{"compound": "CrNi₃B₄", "space_group": "Pmc2₁", "method": "r2SCAN", "magnetic moment per atom [μB per atom]": 0.12}
{"compound": "As2OS2", "space_group": "Cm", "method": "r2SCAN+rVV10", "V/N [Å³/atom]": 25.0}